formula; symmetry; case; method; result; lab value
GaAs; -; sheared by +6.75% between the [110] and [001] axes; Tersoff (force field); lowest zone-center optical phonon frequency (negative if imaginary) 345.3 cm^-1; -
wurtzite ZnS; #186; under biaxial strain of -1% in the (0001) plane; DFT-PBE; "lowest zone-center optical phonon frequency (negative if imaginary) 68.64 cm^-1; mean electronic dielectric constant ε_∞ 5.846"; unstrained ZnS (phase not stated): electronic permittivity 5.14 (298 K)
HfZrO4; #65; -; DFT-PBEsol; "lowest zone-center optical phonon frequency (negative if imaginary) 109.8 cm^-1; mean electronic dielectric constant ε_∞ 4.934; direction-averaged n(0) 2.221"; -
Cu2InGaO4; #164; -; SevenNet-l3i5 (machine-learned potential); lowest zone-center optical phonon frequency (negative if imaginary) 46.78 cm^-1; -
2H-TaS2; -; -; PBE+D3(BJ); lowest zone-center optical phonon frequency (negative if imaginary) 31.53 cm^-1; -
BaTaO3; Pm-3m; +3% biaxial strain in the (111) plane; DFT-PBE; lowest zone-center optical phonon frequency (negative if imaginary) 93.38 cm^-1; -
NbNO; #109; P = 8 GPa; DFT-PBE; "lowest zone-center optical phonon frequency (negative if imaginary) 89.60 cm^-1; mean electronic dielectric constant ε_∞ 8.970; direction-averaged n(0) 2.995"; -
ZnAl2S4; Fd-3m; -; DFT-PBEsol; lowest zone-center optical phonon frequency (negative if imaginary) 121.5 cm^-1; -